Computed values

According to LAK on r2SCAN geometries, an O atom (bonded to 2 In and 2 Zn; 2.82 Å from the defect) at an O vacancy (charge 0; the missing O was bonded to 1 In and 3 Zn; nearest metals In at 1.5 Å, Zn at 1.9 Å, Zn at 2.2 Å, Zn at 2.9 Å and Zn at 3.3 Å) in amorphous In-Zn oxide (In:Zn = 1:1) (remark: such values missed their lab check; a learned potential made the glass) has a ¹⁷O NMR quadrupolar coupling parameter C_Q of -1.23 MHz.
According to HSE06 on r2SCAN geometries, an O atom (bonded to 2 In and 2 Zn; 3.36 Å from the defect) at an O vacancy (charge +2; the missing O was bonded to 3 In and 1 Zn; nearest metals In at 2.2 Å, Zn at 2.4 Å, In at 2.4 Å, In at 2.5 Å and Zn at 2.8 Å) in amorphous 2:1:3 indium-gallium-zinc oxide (remark: such values missed their lab check; a learned potential made the glass) has a ¹⁷O NMR quadrupolar coupling parameter C_Q of -2.14 MHz.
At the LAK on r2SCAN geometries level, an O atom (bonded to 3 Ga; 2.61 Å from the defect) (the lower in coupling of 2 such) at an O vacancy holding two H (charge +2; as one H on metal and a hydroxyl; the missing O was bonded to 3 Ga; nearest metals Ga at 1.9 Å, Ga at 2.0 Å, Ga at 2.1 Å, Zn at 3.0 Å and Ga at 3.1 Å) in amorphous Ga-Zn oxide (Ga:Zn = 5:1) (remark: such values missed their lab check; a learned potential made the glass) shows a ¹⁷O NMR quadrupolar coupling parameter C_Q of 4.57 MHz.
At the LAK on r2SCAN geometries level, an O atom (bonded to 2 In, 1 Ga and 1 Zn; to 1 In, 1 Ga and 1 Zn without the defect; 2.68 Å from the defect) at an O vacancy holding two H (charge +2; as one H on metal and a hydroxyl; the missing O was bonded to 1 In, 1 Ga and 2 Zn; nearest metals Zn at 1.9 Å, Zn at 2.0 Å, Ga at 2.2 Å, In at 2.4 Å and Ga at 3.5 Å) in amorphous In-Ga-Zn oxide (In:Ga:Zn = 1:4:1) (remark: such values missed their lab check; a learned potential made the glass; the structure isn't a minimum in HSE06; the sign means little, as η is near 1) shows a ¹⁷O NMR quadrupolar coupling parameter C_Q of 3.59 MHz.
At the r²SCAN level, an O atom (bonded to 1 In, 1 Ga and 2 Zn; 2.83 Å from the defect) at interstitial H (charge +1; as a hydroxyl; nearest metals Ga at 2.4 Å, Zn at 2.5 Å, Ga at 2.8 Å, Zn at 2.9 Å and Ga at 3.1 Å) in amorphous 3:2:1 indium-gallium-zinc oxide (remark: such values missed their lab check; a learned potential made the glass) shows a ¹⁷O NMR quadrupolar coupling parameter C_Q of 1.37 MHz and an asymmetry parameter of the nuclear quadrupole interaction of 0.81.
At the HSE06 on r2SCAN geometries level, an O atom (bonded to 1 In and 3 Zn; 2.57 Å from the defect) at an O vacancy holding one H (charge -1; as H on metal; the missing O was bonded to 1 In, 1 Ga and 2 Zn; nearest metals Zn at 1.5 Å, Ga at 1.7 Å, Zn at 2.0 Å, In at 2.6 Å and Ga at 3.5 Å) in amorphous In-Ga-Zn oxide (In:Ga:Zn = 1:3:6) (remark: such values missed their lab check; a learned potential made the glass; metals trap two of the electrons, and in HSE06 such forms are almost never as stable as charge +1) shows a ¹⁷O NMR quadrupolar coupling parameter C_Q of -1.91 MHz.
At the r2SCAN with semicore states level, an O atom (bonded to 1 In and 2 Ga at 1.83 to 2.29 Å) in amorphous In-Ga oxide (In:Ga = 1:2) (defect-free, quenched sample 7) (remark: such values missed their lab check; a learned potential made the glass) shows a ¹⁷O NMR quadrupolar coupling parameter C_Q of 6.30 MHz.
According to r²SCAN, an O atom (bonded to 2 Ga; to 1 In and 2 Ga without the defect; 3.63 Å from the defect) at interstitial H (charge -1; as a hydroxyl; nearest metals Ga at 2.5 Å, Ga at 2.6 Å, Ga at 2.8 Å, Ga at 3.0 Å and Ga at 3.2 Å) in a-InGaO (In:Ga = 1:5) (remark: such values missed their lab check; a learned potential made the glass; metals trap two of the electrons, and in HSE06 such forms are almost never as stable as charge +1; includes a lasting rearrangement of the glass; the sign means little, as η is near 1) has a ¹⁷O NMR quadrupolar coupling parameter C_Q of -4.29 MHz and an asymmetry parameter of the nuclear quadrupole interaction of 0.95.
At the LAK on r2SCAN geometries level, an O atom (bonded to 2 Ga and 1 Zn at 1.81 to 1.94 Å) in a-GaZnO (Ga:Zn = 1:1) (defect-free, quenched sample 8) (remark: such values missed their lab check; a learned potential made the glass) shows a ¹⁷O NMR quadrupolar coupling parameter C_Q of 3.91 MHz.
At the LAK on r2SCAN geometries level, an O atom (bonded to 3 In at 2.10 to 2.23 Å) in amorphous In2O3 (defect-free, quenched sample 7) (remark: such values missed their lab check; a learned potential made the glass) shows a ¹⁷O NMR quadrupolar coupling parameter C_Q of 4.63 MHz.
According to LAK on r2SCAN geometries, an O atom (bonded to 3 In and 1 Zn; 3.65 Å from the defect) at an O vacancy (charge +2; the missing O was bonded to 2 In and 1 Zn; nearest metals Zn at 2.3 Å, In at 2.3 Å, In at 2.5 Å, Zn at 3.0 Å and Zn at 3.1 Å) in amorphous In-Zn oxide (In:Zn = 5:1) (remark: such values missed their lab check; a learned potential made the glass) has a ¹⁷O NMR quadrupolar coupling parameter C_Q of -1.07 MHz.
According to HSE06 on r2SCAN geometries, an O atom (bonded to 3 In; 2.99 Å from the defect) at an O vacancy (charge 0; the missing O was bonded to 2 In and 1 Ga; nearest metals In at 1.6 Å, Ga at 1.6 Å, In at 2.3 Å, In at 3.2 Å and Ga at 3.5 Å) in a-InGaO (In:Ga = 3:1) (remark: such values missed their lab check; a learned potential made the glass) has a ¹⁷O NMR quadrupolar coupling parameter C_Q of 5.34 MHz.
According to HSE06 on r2SCAN geometries, an O atom (bonded to 2 Ga and 1 Zn; 2.85 Å from the defect) at interstitial H (charge -1; as a hydroxyl; nearest metals Ga at 2.4 Å, Zn at 2.6 Å, Zn at 2.7 Å, Zn at 3.1 Å and Ga at 3.2 Å) in a-GaZnO (Ga:Zn = 2:1) (remark: such values missed their lab check; a learned potential made the glass; metals trap two of the electrons; the sign means little, as η is near 1) has a ¹⁷O NMR quadrupolar coupling parameter C_Q of 5.08 MHz.
At the HSE06 on r2SCAN geometries level, an O atom (bonded to 3 In and 1 Zn; 3.29 Å from the defect) at interstitial H (charge +1; as a hydroxyl; nearest metals Zn at 2.5 Å, Zn at 2.6 Å, Zn at 2.6 Å, Zn at 2.7 Å and Zn at 2.9 Å) in a-InZnO (In:Zn = 1:2) (remark: such values missed their lab check; a learned potential made the glass) shows a ¹⁷O NMR quadrupolar coupling parameter C_Q of 2.10 MHz.
According to r²SCAN, an O atom (bonded to 1 Ga and 2 Zn; 3.65 Å from the defect) at interstitial H (charge -1; as H on metal; nearest metals Zn at 1.7 Å, Ga at 1.8 Å, Ga at 2.7 Å, Zn at 2.8 Å and Zn at 3.0 Å) in amorphous Ga-Zn oxide (Ga:Zn = 1:2) (remark: such values missed their lab check; a learned potential made the glass; usually not the lowest form at this charge; includes a lasting rearrangement of the glass) has a ¹⁷O NMR quadrupolar coupling parameter C_Q of 5.10 MHz and an asymmetry parameter of the nuclear quadrupole interaction of 0.81.
According to LAK on r2SCAN geometries, an O atom (bonded to 1 In and 2 Ga; 2.97 Å from the defect) at an O vacancy holding two H (charge +2; as one H on metal and a hydroxyl; the missing O was bonded to 1 In and 2 Ga; nearest metals Ga at 1.8 Å, In at 2.2 Å, Ga at 2.5 Å, Ga at 3.4 Å and Ga at 3.8 Å) in amorphous 2:3:1 indium-gallium-zinc oxide (remark: such values missed their lab check; a learned potential made the glass) has a ¹⁷O NMR quadrupolar coupling parameter C_Q of 4.11 MHz.
According to LAK on r2SCAN geometries, an O atom (bonded to 1 In and 3 Zn at 1.90 to 2.44 Å) in a-InZnO (In:Zn = 1:3) (defect-free, quenched sample 7) (remark: such values missed their lab check; a learned potential made the glass) has a ¹⁷O NMR quadrupolar coupling parameter C_Q of 3.00 MHz.
At the r²SCAN level, an O atom (bonded to 2 Ga and 1 Zn; 4.00 Å from the defect) at an O vacancy with one H 2.6 Å away (charge -1; as H on metal; the missing O was bonded to 1 Ga and 3 Zn; the metals nearest to the vacant site are Ga at 1.5 Å, Zn at 1.7 Å, Zn at 1.8 Å, Zn at 3.0 Å and Ga at 3.3 Å) in amorphous In-Ga-Zn oxide (In:Ga:Zn = 1:3:2) (remark: such values missed their lab check; a learned potential made the glass; metals trap two of the electrons, and in HSE06 such forms are almost never as stable as charge +1) shows a ¹⁷O NMR quadrupolar coupling parameter C_Q of 5.83 MHz and an asymmetry parameter of the nuclear quadrupole interaction of 0.37.
According to r²SCAN, an O atom (bonded to 3 In and 1 Zn; 2.82 Å from the defect) at an O vacancy holding two H (charge 0; as two H on metals; the missing O was bonded to 4 In; nearest metals In at 1.7 Å, In at 2.4 Å, In at 2.4 Å, In at 2.8 Å and Zn at 3.7 Å) in a-InZnO (In:Zn = 2:1) (remark: such values missed their lab check; a learned potential made the glass; includes a lasting rearrangement of the glass; the sign means little, as η is near 1) has a ¹⁷O NMR quadrupolar coupling parameter C_Q of 2.20 MHz and an asymmetry parameter of the nuclear quadrupole interaction of 0.94.
According to LAK on r2SCAN geometries, an O atom (bonded to 4 In; 2.68 Å from the defect) at an O vacancy with one H 3.1 Å away (charge -1; as H on metal; the missing O was bonded to 4 In; the metals nearest to the vacant site are In at 1.7 Å, In at 1.9 Å, In at 2.2 Å, In at 3.1 Å and In at 3.7 Å) in amorphous In-Ga-Zn oxide (In:Ga:Zn = 10:1:1) (remark: such values missed their lab check; a learned potential made the glass; it may ionize in a larger cell; metals trap two of the electrons, and in HSE06 such forms are almost never as stable as charge +1) has a ¹⁷O NMR quadrupolar coupling parameter C_Q of 1.36 MHz.
According to HSE06 on r2SCAN geometries, an O atom (bonded to 2 In and 1 Ga; 3.18 Å from the defect) at an O vacancy holding one H (charge -1; as H on metal; the missing O was bonded to 2 In and 2 Zn; nearest metals Zn at 1.8 Å, Zn at 1.9 Å, In at 2.1 Å, In at 2.6 Å and Zn at 3.7 Å) in amorphous In-Ga-Zn oxide (In:Ga:Zn = 3:1:1) (remark: such values missed their lab check; a learned potential made the glass; it may ionize in a larger cell; metals trap two of the electrons, and in HSE06 such forms are almost never as stable as charge +1) has a ¹⁷O NMR quadrupolar coupling parameter C_Q of 5.14 MHz.
According to r2SCAN with semicore states, an O atom (bonded to 3 In and 1 Ga at 1.85 to 2.32 Å) in a-InGaO (In:Ga = 2:1) (defect-free, quenched sample 5) (remark: such values missed their lab check; a learned potential made the glass) has a ¹⁷O NMR quadrupolar coupling parameter C_Q of -3.12 MHz.
According to r2SCAN with semicore states, an O atom (bonded to 1 In, 2 Ga and 1 Zn at 1.87 to 2.24 Å) in amorphous 4:1:1 indium-gallium-zinc oxide (defect-free, quenched sample 5) (remark: such values missed their lab check; a learned potential made the glass) has a ¹⁷O NMR quadrupolar coupling parameter C_Q of 2.92 MHz.
According to r²SCAN, an O atom (bonded to 2 In and 2 Zn; 3.86 Å from the defect) at interstitial H (charge -1; as a hydroxyl; nearest metals Zn at 2.4 Å, Zn at 2.5 Å, Zn at 2.6 Å, Zn at 2.7 Å and In at 2.8 Å) in amorphous 1:1:2 indium-gallium-zinc oxide (remark: such values missed their lab check; a learned potential made the glass; it may ionize in a larger cell; metals trap two of the electrons, and in HSE06 such forms are almost never as stable as charge +1) has a ¹⁷O NMR quadrupolar coupling parameter C_Q of -2.51 MHz and an asymmetry parameter of the nuclear quadrupole interaction of 0.74.